When a Ge dangling bond bonded to two Si atoms and one Ge atom near the interface between SiO2 and fully relaxed Si0.75Ge0.25(001) (0.9 Å into the Si0.75Ge0.25 from interface 1, total charge 0, reaction: Ge-H → bare Ge + H in a nearby bond) is calculated with HISS + transition-state theory with a kT/h prefactor (remark: one path at one site in one model; more than one step, with one saddle converged; the same calculation in HSE06 missed its lab check), the common logarithm of the forward rate coefficient in s⁻¹, with zero-point correction, at 125 °C is -18.0 and the common logarithm of the forward rate coefficient in s⁻¹, with zero-point correction, at 400 °C is -5.1.